Computed values

formula  space group  functional  result
Au2In2Se3S  Pm, No. 6  HSE06+D3  avg. NN distance at the In site (4 neighbors) 2.591 Å
MgZn4SeTe4  Imm2  DFT-r2SCAN  average volume per atom 28.3 Å³ per atom